optB86b-vdW run on CuTeCl (space group Ibca, orthorhombic) finished: mean atomic volume = 25.0 A^3/atom
r2SCAN meta-GGA run on Cs2SrSnI6 (space group P63/mmc) finished: mean atomic volume = 53.0 A^3/atom
r2SCAN+rVV10 run on Ni₂TeS₂ (space group P3, trigonal) finished: mean atomic volume = 17.3 A^3/atom
r2SCAN meta-GGA run on Pt2Cr3Te4 (space group P3m1) finished: mean atomic volume = 24.9 A^3/atom